Task: estimate the r²SCAN result for PbCl2-type ThS2.
Answer: density of states effective mass for electrons 0.83 m₀, effective density of states in the conduction band at room temperature 1.9e+19 cm⁻³, splitting between the lowest and second-lowest conduction bands 0.62 eV, effective mass of holes 0.69 m₀, hole DOS mass mdh 0.73 m₀ and NV (300 K) 1.6e+19 cm⁻³

Q: What does r2SCAN+rVV10 give for Rb2Hg2Te2Se (C2/m)?
A: The density of states effective mass for electrons is 0.66 m₀, the effective density of states in the conduction band at room temperature is 1.3e+19 cm⁻³, the splitting between the lowest and second-lowest conduction bands is 1.54 eV, the effective mass of holes is 0.78 m₀, the hole DOS mass mdh is 1.7 m₀ and the NV (300 K) is 5.4e+19 cm⁻³.

Q: What does r2SCAN+U give for Ba2MnNbO6 (C2/c)?
A: The density of states effective mass for electrons is 3.0 m₀, the effective density of states in the conduction band at room temperature is 1.3e+20 cm⁻³, the energy separation to the next conduction band of the same spin is 0.45 eV, the effective mass of holes is 1.2 m₀, the hole DOS mass mdh is 1.2 m₀ and the NV (300 K) is 3.4e+19 cm⁻³.

Task: estimate the r2SCAN+U result for ScInCrF6 (C2).
Answer: density of states effective mass for electrons 6.8 m₀, effective density of states in the conduction band at room temperature 4.5e+20 cm⁻³, energy separation to the next conduction band of the same spin 0.45 eV, energy of the opposite-spin conduction band minimum above the CBM 0.49 eV, effective mass of holes 35 m₀ and hole DOS mass mdh 15 m₀

Task: estimate the r2SCAN+rVV10 result for Sr3SeS2 (Immm).
Answer: density of states effective mass for electrons 0.97 m₀, effective density of states in the conduction band at room temperature 2.4e+19 cm⁻³, splitting between the lowest and second-lowest conduction bands 0.63 eV, effective mass of holes 0.88 m₀, hole DOS mass mdh 1.1 m₀ and NV (300 K) 2.8e+19 cm⁻³

Q: What does r2SCAN+U give for Mn3O4F2 (C2/m)?
A: The density of states effective mass for electrons is 1.5 m₀, the effective density of states in the conduction band at room temperature is 4.5e+19 cm⁻³, the energy separation to the next conduction band of the same spin is 0.48 eV, the energy of the opposite-spin conduction band minimum above the CBM is 1.45 eV, the effective mass of holes is 3.5 m₀ and the hole DOS mass mdh is 5.1 m₀.

Q: What does r2SCAN+rVV10 give for ordered Rb0.5K0.5Cl (R-3m)?
A: The density of states effective mass for electrons is 0.44 m₀, the effective density of states in the conduction band at room temperature is 7.3e+18 cm⁻³, the splitting between the lowest and second-lowest conduction bands is 2.28 eV, the effective mass of holes is 3.6 m₀, the hole DOS mass mdh is 7.1 m₀ and the NV (300 K) is 4.8e+20 cm⁻³.

Q: What does r²SCAN give for Sr2InIO6 (C2/m)?
A: The density of states effective mass for electrons is 0.44 m₀, the effective density of states in the conduction band at room temperature is 7.2e+18 cm⁻³, the splitting between the lowest and second-lowest conduction bands is 2.06 eV, the effective mass of holes is 0.91 m₀, the hole DOS mass mdh is 3.3 m₀ and the NV (300 K) is 1.5e+20 cm⁻³.

Q: What does r²SCAN give for Tl2HgSiF6 (C2/m)?
A: The density of states effective mass for electrons is 1.5 m₀, the effective density of states in the conduction band at room temperature is 4.8e+19 cm⁻³, the splitting between the lowest and second-lowest conduction bands is 0.62 eV, the effective mass of holes is 0.97 m₀, the hole DOS mass mdh is 2.1 m₀ and the NV (300 K) is 7.6e+19 cm⁻³.

Q: What does r²SCAN give for RaNiH6 (R-3m)?
A: The density of states effective mass for electrons is 1.3 m₀, the effective density of states in the conduction band at room temperature is 3.9e+19 cm⁻³, the splitting between the lowest and second-lowest conduction bands is 3.01 eV, the effective mass of holes is 1.3 m₀, the hole DOS mass mdh is 1.5 m₀ and the NV (300 K) is 4.6e+19 cm⁻³.

Q: What does r2SCAN+rVV10 give for KAgZnS2 (Cmme)?
A: The density of states effective mass for electrons is 0.39 m₀, the effective density of states in the conduction band at room temperature is 6.2e+18 cm⁻³, the splitting between the lowest and second-lowest conduction bands is 0.76 eV, the effective mass of holes is 0.66 m₀, the hole DOS mass mdh is 0.91 m₀ and the NV (300 K) is 2.2e+19 cm⁻³.

Task: estimate the r²SCAN result for NaY(CN2)2 (Pbcn).
Answer: density of states effective mass for electrons 3.6 m₀, effective density of states in the conduction band at room temperature 1.7e+20 cm⁻³, splitting between the lowest and second-lowest conduction bands 0.00 eV, effective mass of holes 2.4 m₀, hole DOS mass mdh 3.3 m₀ and NV (300 K) 1.5e+20 cm⁻³

Q: What does r2SCAN+rVV10 give for CsTlBr4 (P2_12_12_1)?
A: The density of states effective mass for electrons is 0.73 m₀, the effective density of states in the conduction band at room temperature is 1.6e+19 cm⁻³, the splitting between the lowest and second-lowest conduction bands is 0.05 eV, the effective mass of holes is 3.5 m₀, the hole DOS mass mdh is 5.7 m₀ and the NV (300 K) is 3.4e+20 cm⁻³.

Task: estimate the r2SCAN+rVV10 result for Na4Ba2SrAs4 (Immm).
Answer: density of states effective mass for electrons 1.4 m₀, effective density of states in the conduction band at room temperature 4.1e+19 cm⁻³, splitting between the lowest and second-lowest conduction bands 0.90 eV, effective mass of holes 0.58 m₀, hole DOS mass mdh 0.78 m₀ and NV (300 K) 1.7e+19 cm⁻³

Task: estimate the r2SCAN+U result for Li2CrVO4 (C2/m).
Answer: density of states effective mass for electrons 2.3 m₀, effective density of states in the conduction band at room temperature 8.7e+19 cm⁻³, energy separation to the next conduction band of the same spin 1.55 eV, energy of the opposite-spin conduction band minimum above the CBM 0.94 eV, effective mass of holes 3.4 m₀ and hole DOS mass mdh 6.6 m₀

Q: What does r²SCAN give for TbBi2O4Cl (P4/mmm)?
A: The density of states effective mass for electrons is 0.30 m₀, the effective density of states in the conduction band at room temperature is 4.1e+18 cm⁻³, the splitting between the lowest and second-lowest conduction bands is 2.29 eV, the effective mass of holes is 1.1 m₀, the hole DOS mass mdh is 2.1 m₀ and the NV (300 K) is 7.4e+19 cm⁻³.

Task: estimate the r²SCAN result for PbCu2(SeO3)3 (P-1).
Answer: density of states effective mass for electrons 13 m₀, effective density of states in the conduction band at room temperature 1.2e+21 cm⁻³, energy separation to the next conduction band of the same spin 0.17 eV, effective mass of holes 41 m₀, hole DOS mass mdh 12 m₀ and NV (300 K) 1e+21 cm⁻³

Q: What does r²SCAN give for BaPm2PdO5 (P4/mbm)?
A: The density of states effective mass for electrons is 8.9 m₀, the effective density of states in the conduction band at room temperature is 6.7e+20 cm⁻³, the splitting between the lowest and second-lowest conduction bands is 0.00 eV, the effective mass of holes is 3.8 m₀, the hole DOS mass mdh is 9.4 m₀ and the NV (300 K) is 7.2e+20 cm⁻³.

Q: What does r²SCAN give for brownmillerite Ca2Al2O5?
A: The density of states effective mass for electrons is 0.49 m₀, the effective density of states in the conduction band at room temperature is 8.7e+18 cm⁻³, the splitting between the lowest and second-lowest conduction bands is 1.66 eV, the effective mass of holes is 1.4 m₀, the hole DOS mass mdh is 3.1 m₀ and the NV (300 K) is 1.4e+20 cm⁻³.

Task: estimate the r²SCAN result for K4Cm2(CO3)3F4 (C2).
Answer: density of states effective mass for electrons 37 m₀, effective density of states in the conduction band at room temperature 5.6e+21 cm⁻³, energy separation to the next conduction band of the same spin 0.01 eV, effective mass of holes 8.7 m₀, hole DOS mass mdh 11 m₀ and NV (300 K) 9e+20 cm⁻³

Q: What does r²SCAN give for MgNbIrZn (F-43m)?
A: The density of states effective mass for electrons is 1.0 m₀, the effective density of states in the conduction band at room temperature is 2.5e+19 cm⁻³, the splitting between the lowest and second-lowest conduction bands is 0.17 eV, the effective mass of holes is 0.76 m₀, the hole DOS mass mdh is 3.1 m₀ and the NV (300 K) is 1.4e+20 cm⁻³.

Task: estimate the r²SCAN result for NaLi2SiF8 (P2/m).
Answer: density of states effective mass for electrons 4.9 m₀, effective density of states in the conduction band at room temperature 2.7e+20 cm⁻³, effective mass of holes 8.6 m₀, hole DOS mass mdh 6.4 m₀, NV (300 K) 4.1e+20 cm⁻³ and valence-band separation Ev1 − Ev2 within the VBM spin channel 0.22 eV

Q: What does r2SCAN+rVV10 give for BaLa2Te4 (Cmcm)?
A: The density of states effective mass for electrons is 0.64 m₀, the effective density of states in the conduction band at room temperature is 1.3e+19 cm⁻³, the splitting between the lowest and second-lowest conduction bands is 0.03 eV, the effective mass of holes is 1.0 m₀, the hole DOS mass mdh is 1.5 m₀ and the NV (300 K) is 4.6e+19 cm⁻³.

Task: estimate the r2SCAN+rVV10 result for RbGdTe2 (R-3m).
Answer: density of states effective mass for electrons 1.1 m₀, effective density of states in the conduction band at room temperature 2.9e+19 cm⁻³, energy separation to the next conduction band of the same spin 0.17 eV, effective mass of holes 0.61 m₀, hole DOS mass mdh 1.1 m₀ and NV (300 K) 3e+19 cm⁻³

Q: What does r2SCAN+rVV10 give for Rb5O2F (Cmcm)?
A: The density of states effective mass for electrons is 0.47 m₀, the effective density of states in the conduction band at room temperature is 8.1e+18 cm⁻³, the splitting between the lowest and second-lowest conduction bands is 0.62 eV, the effective mass of holes is 8.5 m₀, the hole DOS mass mdh is 15 m₀ and the NV (300 K) is 1.5e+21 cm⁻³.

Task: estimate the r²SCAN result for Mg3N2 (P6_3/mmc).
Answer: density of states effective mass for electrons 0.20 m₀, effective density of states in the conduction band at room temperature 2.3e+18 cm⁻³, splitting between the lowest and second-lowest conduction bands 1.83 eV, effective mass of holes 3.5 m₀, hole DOS mass mdh 8.2 m₀ and NV (300 K) 5.9e+20 cm⁻³

Task: estimate the r2SCAN+rVV10 result for C18H10N2S2 (Pmn21).
Answer: density of states effective mass for electrons 7.3 m₀, effective density of states in the conduction band at room temperature 5e+20 cm⁻³, splitting between the lowest and second-lowest conduction bands 0.00 eV, effective mass of holes 19 m₀, hole DOS mass mdh 12 m₀ and NV (300 K) 1.1e+21 cm⁻³

Task: estimate the r2SCAN+rVV10 result for ordered NpBr1.5Cl1.5 (P-6).
Answer: density of states effective mass for electrons 34 m₀, effective density of states in the conduction band at room temperature 4.9e+21 cm⁻³, energy separation to the next conduction band of the same spin 0.00 eV, hole DOS mass mdh 32 m₀, NV (300 K) 4.6e+21 cm⁻³ and valence-band separation Ev1 − Ev2 within the VBM spin channel 0.00 eV

Q: What does r2SCAN+rVV10 give for CuPuH2Cl8 (P-1)?
A: The density of states effective mass for electrons is 5.5 m₀, the effective density of states in the conduction band at room temperature is 3.3e+20 cm⁻³, the energy separation to the next conduction band of the same spin is 0.01 eV, the energy of the opposite-spin conduction band minimum above the CBM is 1.19 eV, the effective mass of holes is 4.6 m₀ and the hole DOS mass mdh is 4.5 m₀.

Q: What does r²SCAN give for LaOBr (P4/nmm)?
A: The density of states effective mass for electrons is 0.92 m₀, the effective density of states in the conduction band at room temperature is 2.2e+19 cm⁻³, the splitting between the lowest and second-lowest conduction bands is 0.48 eV, the effective mass of holes is 1.6 m₀, the hole DOS mass mdh is 3.2 m₀ and the NV (300 K) is 1.4e+20 cm⁻³.

Task: estimate the r²SCAN result for YAg2ScO4 (P-3m1).
Answer: density of states effective mass for electrons 0.72 m₀, effective density of states in the conduction band at room temperature 1.5e+19 cm⁻³, splitting between the lowest and second-lowest conduction bands 1.12 eV, effective mass of holes 2.1 m₀, hole DOS mass mdh 8.8 m₀ and NV (300 K) 6.6e+20 cm⁻³

Q: What does r2SCAN+U give for Ba2CrO3F (P4/nmm)?
A: The density of states effective mass for electrons is 8.5 m₀, the effective density of states in the conduction band at room temperature is 6.2e+20 cm⁻³, the energy separation to the next conduction band of the same spin is 0.00 eV, the effective mass of holes is 3.4 m₀, the hole DOS mass mdh is 5.8 m₀ and the NV (300 K) is 3.5e+20 cm⁻³.